formula & symmetry & theory & result \\
\hline
PtCdPb2O6 & Cmmm & DFT-r2SCAN & number of electrons in occupied 5d states per Pt atom 8.1; Pt 5d-band center vs. EF (occupied states) -2.39 eV; number of electrons in occupied 2p states per O atom 4.9; O 2p-band center vs. EF (occupied states) -3.84 eV \\
URbSeS & R3m & r2SCAN+rVV10 & number of electrons in occupied 4p states per Rb atom 6.0; Rb 4p-band center vs. EF (occupied states) -12.76 eV; number of electrons in occupied 6d states per U atom 2.1; number of electrons in occupied 5f states per U atom 3.1; U 5f-band center vs. EF (occupied states) -0.77 eV; number of electrons in occupied 4p states per Se atom 4.7 \\
HgAg2TeBr2 & Cmc2_1 & r2SCAN+rVV10 & number of electrons in occupied 5p states per Te atom 4.6; centroid of the occupied Te 5p PDOS (E_VBM = 0) -2.51 eV; number of electrons in occupied 4p states per Br atom 5.6; centroid of the occupied Br 4p PDOS (E_VBM = 0) -2.62 eV \\
LiEu2CN2I3 & Fd-3m & DFT-r2SCAN & number of electrons in occupied 5d states per Eu atom 0.9; centroid of the occupied Eu 5d PDOS (E_VBM = 0) -4.97 eV; number of electrons in occupied 4f states per Eu atom 7.0; centroid of the occupied Eu 4f PDOS (E_VBM = 0) -0.10 eV; number of electrons in occupied 2p states per C atom 1.9; centroid of the occupied C 2p PDOS (E_VBM = 0) -7.33 eV \\
PaGaBaO5 & C2/c & DFT-r2SCAN & number of electrons in occupied 6d states per Pa atom 1.6; centroid of the occupied Pa 6d PDOS (E_VBM = 0) -2.70 eV; number of electrons in occupied 5f states per Pa atom 1.5; centroid of the occupied Pa 5f PDOS (E_VBM = 0) -1.52 eV; number of electrons in occupied 2p states per O atom 4.8; centroid of the occupied O 2p PDOS (E_VBM = 0) -1.67 eV \\
Ga4Ag3MgLa2 & P-4m2 & DFT-r2SCAN & number of electrons in occupied 5d states per La atom 2.1; La 5d-band center vs. EF (occupied states) -1.96 eV; number of electrons in occupied 4f states per La atom 0.1; La 4f-band center vs. EF (occupied states) -1.41 eV; number of electrons in occupied 4d states per Ag atom 9.7; Ag 4d-band center vs. EF (occupied states) -5.26 eV \\
C15H18N4 & P-1 & r2SCAN+rVV10 & number of electrons in occupied 2p states per C atom 2.8; centroid of the occupied C 2p PDOS (E_VBM = 0) -5.77 eV; number of electrons in occupied 1s states per H atom 0.7; centroid of the occupied H 1s PDOS (E_VBM = 0) -6.15 eV; number of electrons in occupied 2p states per N atom 3.5; centroid of the occupied N 2p PDOS (E_VBM = 0) -4.53 eV \\
V5Ru6In & Immm & DFT-r2SCAN & number of electrons in occupied 3d states per V atom 3.7; V 3d-band center vs. EF (occupied states) -2.71 eV; number of electrons in occupied 4d states per Ru atom 7.3; Ru 4d-band center vs. EF (occupied states) -3.31 eV; number of electrons in occupied 5s states per In atom 1.1; In 5s-band center vs. EF (occupied states) -7.28 eV \\